Simulation summary

With transition-state theory on optB88-vdW//r²SCAN+rVV10, we obtain for the reaction Ru(dmbd)(CO)3 → Ru(dmbd)(CO)2* + CO (Ru(dmbd)(CO)3 = tricarbonyl(2,3-dimethylbutadiene)ruthenium) at a full inhibitor layer of butylphosphonic acid (bound by BuPO3H2 + OH* → PC4H10O3* + H2O; 3.4 per nm²) on a-SiO2 (4.1 OH/nm²) (in-plane cell area 1.45 nm², pressure of the gas 10 Pa) (remark: not checked against measurements; from a constrained structure, not a true saddle; one patch of a glass that a learned potential made; the final products' energy is unknown; the slab has a lower form; with estimated vibrations) a log10 of the net rate per site in s⁻¹ at 150 °C, for this reaction in the absence of competing ones of -52.6, a log10 of the net rate per site in s⁻¹ at 250 °C, for this reaction in the absence of competing ones of -42.8 and a log10 of the net rate per site in s⁻¹ at 350 °C, for this reaction in the absence of competing ones of -36.0.